Computed values

La1 P4 Sc1 Zr2 in P2_1/m, No. 11, (2+2) SL | SG4 | formation enthalpy: -1.5 eV per atom
Co2 Mo1 Pt4 W1 in Amm2, No. 38, (1+1) SL | SevenNet-l3i5 (machine-learned potential) | formation enthalpy: -0.3 eV per atom
Ca1 Ga8 La2 Mg1 in P-4m2, No. 115, (2+2) SL | PBEsol | formation enthalpy: -0.4 eV per atom
Fe1 O2 Sr1 in Cmcm, No. 63 | r2SCAN | formation enthalpy: -2.2 eV per atom
Cu4 In1 Y1 in F-43m, No. 216 | MS-B86bl (remark: doubtful: it includes the strain energy of another functional's geometry) | formation enthalpy: -0.3 eV per atom
As1 Ga1 Si1 Te1, freestanding sheet | PBEsol+D3(BJ) | formation enthalpy: 0.0 eV per atom
Co1 Ir2 Si2 in P-3m1, No. 164 | PBEsol | formation enthalpy: -0.6 eV per atom
CdHgSeS in R-3m, 4 + 4 superlattice | r2SCAN | formation enthalpy: -0.4 eV per atom
Hf4 Rh3 Ru1 in Amm2, No. 38 | MS0 (remark: doubtful: it includes the strain energy of another functional's geometry) | formation enthalpy: -0.9 eV per atom
Ge1 Ni2 Si1 Ti1 in I4mm, No. 107, (1+1) SL | r2SCAN-L (remark: doubtful: it includes the strain energy of another functional's geometry) | formation enthalpy: -0.4 eV per atom
Co1 Ni1 Si3 V1 in R3m, No. 160 | SevenNet-l3i5 (machine-learned potential) | formation enthalpy: -0.4 eV per atom
Mg2 Pb1 Se2 Sn1 Te2 in P3m1, No. 156, (2+2) SL | SG4 | formation enthalpy: -0.6 eV per atom
Mo3 Ta1 in Fm-3m, No. 225 | AM05 (remark: doubtful: it includes the strain energy of another functional's geometry) | formation enthalpy: -0.1 eV per atom
Cd1 Hg1 Pb2 S3 Se1 in R3m, No. 160, (1+1) SL | MACE-MPA-0 (machine-learned potential) | formation enthalpy: -0.4 eV per atom
Ag1 Cu1 Ni4 Pb2 in Pmm2, No. 25, (1+1) SL | PBEsol | formation enthalpy: 0.2 eV per atom
O4 Si1 Sn1 in Cmmm, No. 65 | r2SCAN | formation enthalpy: -2.3 eV per atom